[HSE06 hybrid DFT] (001) silicon with a nitrided SiO2 dielectric, O atom (bonded to 1 P at 1.63 Å and 1 Si at 1.63 Å with an angle of 126°; bonded to the added P; 4.4 Å into the amorphous SiO2 from the other interface) at a Si dangling bond (backed by three O) with P in place of the Si (charge 0; 5.9 Å into the amorphous SiO2 from the interface) in a stack (remark: one small model of the interface): intrinsic-atomic-orbital (IAO) charge of O (ground state) = -0.86 e
[r²SCAN+rVV10 on r²SCAN geometries] initially clean asymmetric-dimer Si(100)-p(2×2) with HBr added to a coverage of 1.7 × 10¹⁴ cm⁻², recoil ejection of SiBr from the surface, SiBr group with 3 Si–Si bonds to the solid and its Si at 2.08 Å below the outermost atom, launched as a whole along the outward normal, 1.18 nm² surface cell, T = 0 K (remark: the same calculation in r2SCAN missed its lab check on differences between elements' cohesive energies): frozen-atom removal energy (to take neutral SiBr far away with every atom frozen) = 6.60 eV
[ωB97M-V/C-PCM//B3LYP-D4] aqueous cleavage of the Sn-O bond of Sn(CH3)(OH)2-OSn(OH)2CH3 (a cluster model of a tin-oxo resist) by H2O2 (keeping its O-O bond), 3 additional explicit water molecules, 1 M etchant, pathway in which the metal first binds the incoming group (remark: this method missed its lab check; the change with temperature is unreliable; the metal has fewer neighbors than in many solids, so may react far more easily than its film; the metal may hold too few waters; ωB97M-V's barriers on metals are below measured ones; forms with a further bridge, which can be much lower, were left out): log10 of the Eyring rate per bond in s⁻¹ (80 °C, 1 mol/L of etchant) = 9.7
[HSE06 on r²SCAN geometries] amorphous Ga2O3, Ga atom (bonded to 6 O; 3.18 Å from the defect) at an O vacancy holding one H (charge -1; as H on metal; the missing O was bonded to 3 Ga; nearest metals Ga at 1.7 Å, Ga at 1.7 Å, Ga at 2.0 Å, Ga at 3.3 Å and Ga at 3.3 Å) (remark: such values missed their lab check; a learned potential made the glass; metals trap two of the electrons): quadrupole coupling C_Q of ⁷¹Ga = 15.9 MHz
[PBE0-D3(BJ)//ωB97X-D3(BJ)] the gas-phase dissociative electron attachment e⁻ + Co(CO)2(NO)(PMe3) → Co(CO)2(PMe3)⁻ + NO (remark: not checked against measurements; the double hybrid and the other functionals disagree): thermochemical threshold energy at 0 K = 1.41 eV
[PBEsol ΔSCF on HSE06 geometries] SiO2 on strain-relaxed Si0.25Ge0.75(001), O atom (bonded to 2 Si at 1.60 to 1.66 Å with an angle of 134°; 3.4 Å from the defect's centre; 1.5 Å into the amorphous SiO2 from the interface) at a Ge dangling bond (backed by two Ge and one Si) (charge -1; 0.3 Å into the Si0.25Ge0.75 from the interface) in a stack (remark: atoms' shifts narrowly missed their lab check; one small model of the interface; the alloy is an ordered stand-in): core-level O 1s binding-energy shift (relative to the same atom without the defect) = -0.65 eV, initial-state part of the O 1s shift (relative to the same atom without the defect) = -0.58 eV, final-state (screening) part of the O 1s shift (relative to the same atom without the defect) = -0.07 eV
[LAK on r²SCAN geometries] S_N-doped cubic BN (F-43m) at 1.56% N-site occupancy (1.3×10^21 cm^-3), non-SOC calculation, ordered array of neutral impurities, host at its undoped r2SCAN lattice constants (remark: not checked against measurements): number of free electrons per dopant = 1
[PBE0-D3(BJ)//ωB97X-D3(BJ)] the gas-phase protolysis SnClF3 + HF → SnF4 + HCl (remark: the same calculation in ωB97M-V missed its lab check on activation energies): activation enthalpy at 298 K (from separated reactants, singlet path) = 43.6 kJ/mol
[r2SCAN meta-GGA] amorphous SiO2 (densified) containing one interstitial Ir atom, charge state 0, averaged over cells (remark: the glass is a bond-switching model): Bader charge of Ir (at the start of migration) = -0.10 e, net spin moment (at the start of migration) = 1 μB, distance from Ir to its nearest atom (at the start of migration) = 1.93 Å, strain energy of the glass (at the start of migration) = 5.36 eV
[PBEsol on HSE06 geometries] alpha-aluminum oxide, defect pair of a gallium-for-aluminum substitution and a hydrogen interstitial (Ga_Al–H_i), charge 0, spin 1/2, about C3 symmetry, nucleus: Al with 6 O at 1.89 to 1.96 Å and 1 H at 1.96 Å, 1.96 Å from the atom with the most spin (remark: this charge is never the stable one; the isotropic part lacks core polarization): isotropic ²⁷Al hyperfine coupling a = -16.7 MHz, axial ²⁷Al hyperfine coupling b (A∥ = a + 2b) = 2.20 MHz
[HSE06 (partly with r²SCAN force constants) + T-matrix and Boltzmann transport] carbon (C) in Fd-3m, cubic, substitutional bismuth (BiC), neutral charge state, 1 unpaired electron, defect concentration 1 × 10²⁰ cm⁻³ (remark: the same calculation in r2SCAN missed its lab check; leaves out scattering by the defect's spin or reorientation; from a small supercell, whose images affect the defect strongly): mean phonon-defect scattering rate (4 THz) = 1800 ns⁻¹, mean phonon-defect scattering rate (6 THz) = 52 ns⁻¹, mean phonon-defect scattering rate (8 THz) = 46 ns⁻¹, mean phonon-defect scattering rate (12 THz) = 80 ns⁻¹, mean phonon-defect scattering rate (16 THz) = 130 ns⁻¹, mean phonon-defect scattering rate (24 THz) = 130 ns⁻¹
[LAK on r²SCAN geometries] C2/m β-Ga2O3 with 4.17% Pb-for-Ga substitution (1.6×10²¹ dopants per cm³), neutral impurity under periodic boundary conditions, site surrounded by 6 O, site-symmetry group m (C_s), cell held at the undoped r2SCAN lattice, without spin-orbit coupling (remark: not checked against measurements; another form is close in energy, and other methods may prefer it): shift of the valence band edge on doping (aligned at the host's cores) = -0.012 eV, spectral weight kept by the valence band edge = 91 %, share of the valence band edge on Pb = 0.4 %, spin splitting of the valence band edge (minority minus majority) = 0.037 eV